| compound | space group | system | observed | functional | remark | result |
|---|---|---|---|---|---|---|
| Li2GeWO6 | R-3 | +2.4% biaxial strain in the (10-10) plane | - | DFT-LDA | - | atomic volume 9.7 Å3/atom |
| ruthenium nickel germanide RuNi2Ge6 | #164 | - | - | PET-OMat-S (machine-learned potential) | - | enthalpy of formation -0.14 eV/atom |
| SrLi2Ga | R-3m | - | - | PET-OMat-S (machine-learned potential) | without LO-TO splitting | highest-frequency Γ mode without LO–TO splitting 342 cm⁻¹ |
| Hf2SnSiO8 | Cmm2 | -0.75% biaxial strain in the (010) plane | - | MACE-MPA-0 (machine-learned potential) | - | atomic volume 11.2 Å3/atom |
| Fe6Co | C2/m | -1.5% uniaxial strain along [001] | - | DFT (PBE) | - | longest Co bond length in the first coordination shell 2.460 Å; mean ε_trans 0.362 % |
| Co7GeSi | P3m1 | - | - | DFT (PBE) | - | total magnetic moment per atom 1.04 μ_B/atom |
| HgSO4 | #31 | lattice fixed to that of CdSO4 | - | DFT (PBEsol) | - | bulk modulus K 85 GPa |
| Si3Se2O4 | #5 | - | - | MACE-MPA-0 (machine-learned potential) | without LO-TO splitting | highest-frequency Γ mode without LO–TO splitting 1067 cm⁻¹ |
| WGeSi2O8 | #47 | - | - | DFT (PBEsol) | - | calculated bandgap 0.00 eV |
| cubic SrTiO3 | - | +2.25% [110]/[001] shear strain | unstrained SrTiO3 (cubic perovskite, Pm-3m): smallest direct gap 3.75 eV | LDA (VWN) | - | calculated smallest valence-to-conduction band gap at the same k-point 2.035 eV |
| ordered Sn0.5Ge0.5O2 | #65 | (001) plane strained biaxially by -1% | - | DFT (PBEsol) | - | lowest zone-center optical phonon frequency (negative if imaginary) 108.8 cm⁻¹ |
| aluminum antimonide AlSb | #59 | +1.6% biaxial strain parallel to (100), zero out-of-plane strain | unstrained AlSb (phase not stated): band gap 1.6 eV (indirect, conduction minimum at X) | DFT (PBE) | - | calculated bandgap 0.00 eV |
| InSc3O6 | Cm | - | - | SevenNet-0 (machine-learned potential) | - | lowest zone-center optical phonon frequency (negative if imaginary) 89.43 cm⁻¹ |
| Ga3PAs2 | #186 | (10-10) plane strained biaxially by +1.6% | - | PET-MAD-S 1.6 (machine-learned potential) | - | atomic volume 22.5 Å3/atom |
| NaYZr2O6 | Fm-3m | - | - | DFT (PBE) | - | average electron effective mass 0.53 m₀ |
| CdI2-type SnSe2 | - | -0.75% [0001] uniaxial strain | - | PBE+D3(BJ) | - | energy difference ΔE with respect to the unstrained lattice 0.149 meV atom⁻¹; uniaxial tensile stress (negative in compression) -0.206 GPa |